DFT results

| Formula | System | Functional | Remark | Core-level Al 2p3/2 binding energy (from the vacuum level of the adsorbate-free surface, calibrated to one measured line) [eV] |
|---|---|---|---|---|
| bare amorphous Al2O3 | surface Al atom (bonded to 3 O, and to Cl of the adsorbate; 0.2 Å below the adsorbate-free surface's top heavy atom) beside reacted TiCl4 (split into Cl3Ti (on Al and O) and Cl (on Al)), coverage 0.90 per nm² | PBEsol ΔSCF on r2SCAN+rVV10 geometries | its lab check passed, but had no case like this; one small patch, and a learned potential made the glass; its calibration, in a metal, may not carry over; other products may be lower | 80.20 |